Simulation summary

With PBE, we obtain for MgAl2As2 (space group R-3m, #166) (remark: without LO-TO splitting) a highest zone-center phonon of 410 cm⁻¹.
Calculations on HfVN2 (space group P-6m2) (on the lattice of HfTaN2) with PBE yield a mean distance to the nearest neighbour of 2.216 Å and a mean distance from the V site to its 6 nearest neighbours of 2.188 Å.
Calculations on MnNiPI (space group P3m1, #156) with PBE yield a magnetic moment of 0.76 μB per atom.
Calculations on Cu3Zn2 (space group R-3m, #166) with PET-OMAD-S (machine-learned potential) yield a volume of 12.2 Å³ per atom.
Calculations on TiMoN2 (space group P63/mmc, #194) (-1% biaxial strain in the (0001) plane) with PET-OMAD-S (machine-learned potential) yield a volume of 9.4 Å³ per atom.
With MACE-MPA-0 (machine-learned potential), we obtain for Mn2Ni4MgGa (space group R-3m, #166) (remark: without LO-TO splitting) a highest zone-center phonon of 325 cm⁻¹.
With SCAN, we obtain for Zr3TaTe8 (space group P2/m) a calculated band gap of 0.00 eV.
With LDA (VWN), we obtain for Hf2CS2 (space group I4/mmm, #139) (remark: doubtful) a density of states within about 0.2 eV of the Fermi level of 0.076 states/eV per atom.
Calculations on Cd3Zn3S5Se (space group Cm, #8) with mBJ yield a calculated band gap of 2.84 eV.
With PBE, we obtain for MgCd2SSe2 (space group Imm2, #44) (-1.2% biaxial strain in the (001) plane) a lowest optical phonon at the zone centre (negative if imaginary) of 43.06 cm⁻¹.
With PBE, we obtain for a sheet of AlCl3 (+2% biaxial strain in its plane) an electron effective mass of 0.66 electron masses.
With PET-OMat-S (machine-learned potential), we obtain for HfTa2TiSi4 (space group Pmmm, #47) (remark: without LO-TO splitting) a highest zone-center phonon of 382 cm⁻¹.
With MACE-MPA-0 (machine-learned potential), we obtain for Nb2Cd3P4 (space group P-43m, #215) a longitudinal speed of sound in a polycrystal of 4.651 km/s, a transverse speed of sound in a polycrystal of 2.107 km/s and an elastic Debye temperature of 249.9 K.
Calculations on Cd4SSeTe2 (space group Pm, #6) (at 0.5 GPa) with GLLB-SC yield a calculated band gap of 0.71 eV.
With HSE06, we obtain for NiP2O6 (nickel(II) metaphosphate) (space group P-1, #2) a largest spin moment on one atom of 1.726 μB.
With r²SCAN, we obtain for IrCoNiAl3 (space group P3m1, #156) (remark: doubtful: it includes the strain energy of another functional's geometry) a formation energy of -0.77 eV per atom.
Calculations on ordered In0.5Ga0.5Te (space group I222, #23) (+1% uniaxial strain along [100]) with PET-OMat-S (machine-learned potential) yield an energy relative to the unstrained cell of 0.427 meV/atom and a uniaxial stress, positive in tension of 0.429 GPa.
With bond-order (force field), we obtain for ordered CdSe0.5Te0.5 (space group P3m1, #156) (-2% uniaxial strain along [1-100]) a volume of 30.4 Å³ per atom.
With r²SCAN, we obtain for LiNa2CuSe2 (space group P-6m2) (+0.5% biaxial strain in the (0001) plane) an energy relative to the unstrained cell of 0.380 meV/atom and a mean in-plane stress, positive in tension of 0.606 GPa.
With PBE+D3(BJ), we obtain for VZrS2Se2 (space group P3m1, #156) (on the lattice of HfZrS2Se2) a magnetic moment of 0.17 μB per atom.
With r²SCAN, we obtain for Ru3Ir (space group P-3m1, #164) (-1% biaxial strain in the (11-20) plane) a density of states within about 0.2 eV of the Fermi level of 0.780 states/eV per atom, an energy relative to the unstrained cell of 6.651 meV/atom and a mean in-plane stress, positive in tension of -7.607 GPa.
With HSE06, we obtain for Hf2ZrTiO8 (space group I-4, #82) (+1.2% biaxial strain in the (100) plane) a calculated smallest direct gap of 5.290 eV.
With r²SCAN, we obtain for wurtzite magnesium selenide (space group P63mc, #186) a calculated band gap of 3.36 eV. When MgSe (zinc blende, F-43m) is measured, the band gap is 4.05 eV (300 K).
Calculations on CdZnSeS (space group Pmm2, #25) (-1% biaxial strain in the (001) plane) with PBE (remark: doubtful) yield a mean electronic relative permittivity of 6.959.